First-principles data

Q: What does r²SCAN give for Ga2ZnTi3 in P4/mmm?
A: The plasma frequency ωp is 3.76 eV, the vF,rms is 4.36 ×10⁵ m/s, the resistivity–mean free path product (ρλ) is 16.1 ×10⁻¹⁶ Ω m², the smallest principal plasma frequency is 2.34 eV, the Drude plasma energy (maximum over directions) is 4.29 eV and the ρλ product along the best axis is 12.5 ×10⁻¹⁶ Ω m².

Q: What does r²SCAN give for SrMg4In in Pmma?
A: The plasma frequency ωp is 3.43 eV, the vF,rms is 6.08 ×10⁵ m/s, the resistivity–mean free path product (ρλ) is 27.3 ×10⁻¹⁶ Ω m², the smallest principal plasma frequency is 2.80 eV, the Drude plasma energy (maximum over directions) is 3.79 eV and the ρλ product along the best axis is 22.8 ×10⁻¹⁶ Ω m².

Q: What does r²SCAN+rVV10 give for BiSnGa2 in P21/m?
A: The plasma frequency ωp is 7.64 eV, the vF,rms is 11.5 ×10⁵ m/s, the resistivity–mean free path product (ρλ) is 10.2 ×10⁻¹⁶ Ω m², the smallest principal plasma frequency is 7.14 eV, the Drude plasma energy (maximum over directions) is 8.12 eV and the ρλ product along the best axis is 9.17 ×10⁻¹⁶ Ω m².

Task: estimate the r²SCAN result for Rh4Y3Ca in P4/mmm.
Answer: plasma frequency ωp 5.51 eV, vF,rms 8.05 ×10⁵ m/s, resistivity–mean free path product (ρλ) 13.4 ×10⁻¹⁶ Ω m², smallest principal plasma frequency 5.45 eV, Drude plasma energy (maximum over directions) 5.55 eV and ρλ product along the best axis 13.2 ×10⁻¹⁶ Ω m²

Q: What does r²SCAN give for CaLa2YRu in P4/mmm?
A: The plasma frequency ωp is 3.09 eV, the vF,rms is 3.57 ×10⁵ m/s, the resistivity–mean free path product (ρλ) is 20.3 ×10⁻¹⁶ Ω m², the smallest principal plasma frequency is 3.00 eV, the Drude plasma energy (maximum over directions) is 3.14 eV and the ρλ product along the best axis is 20.0 ×10⁻¹⁶ Ω m².

Q: What does r²SCAN give for Pb2NiZr6 in P-62m?
A: The plasma frequency ωp is 3.51 eV, the vF,rms is 3.50 ×10⁵ m/s, the resistivity–mean free path product (ρλ) is 14.3 ×10⁻¹⁶ Ω m², the smallest principal plasma frequency is 2.06 eV, the Drude plasma energy (maximum over directions) is 5.34 eV and the ρλ product along the best axis is 6.32 ×10⁻¹⁶ Ω m².

Q: What does r²SCAN give for RhTi in Cmcm?
A: The plasma frequency ωp is 2.42 eV, the vF,rms is 2.63 ×10⁵ m/s, the resistivity–mean free path product (ρλ) is 24.6 ×10⁻¹⁶ Ω m², the smallest principal plasma frequency is 1.25 eV, the Drude plasma energy (maximum over directions) is 3.04 eV and the ρλ product along the best axis is 15.3 ×10⁻¹⁶ Ω m².

Q: What does r²SCAN+rVV10 give for La2SrTe3 in P-3m1?
A: The plasma frequency ωp is 2.61 eV, the vF,rms is 4.46 ×10⁵ m/s, the resistivity–mean free path product (ρλ) is 34.7 ×10⁻¹⁶ Ω m², the smallest principal plasma frequency is 1.28 eV, the Drude plasma energy (maximum over directions) is 3.06 eV and the ρλ product along the best axis is 25.6 ×10⁻¹⁶ Ω m².